Within r2SCAN+rVV10, hexafluorobutadiene adsorbed on hydroxylated β-Ga2O3(010), with 5.8 terminal OH and 5.8 bridging OH per nm² (coverage 0.73 per nm², intact) is found to have a min. d(H···F), H-bond with surface O-H as the donor of 2.12 angstrom and a largest Δd(C-F) on adsorption of 0.021 angstrom.